Calculated properties

With rev-vdW-DF2, we obtain for the reaction Ti(CH3CH(CH3)O)2(NH)* → Ti(CH3CH(CH3)OH)(CH3CH(CH3)O)N* on N/Ti-terminated TiN(100) (remark: this method missed its lab check) an Ea from the adsorbed reactant of 1.89 eV.